DFT results

A Ti dopant on a W site (Ti_W) in 2H-tungsten diselenide [P63/mmc] (2H polytype, at the measured lattice, charge 0, atom: W with 6 Se at 2.51 to 2.53 Å, 3.3 Å from the defect) was studied in r2SCAN ΔSCF (remark: such values missed their lab check, which had only other elements; the ground state's spin is unsure), where its W 4f core-electron binding energy shift (ΔCEBE) relative to the pristine lattice equals -0.25 eV, its initial-state contribution to the W 4f core-level shift relative to the perfect crystal equals -0.16 eV and its final-state contribution to the W 4f core-level shift relative to the perfect crystal equals -0.09 eV.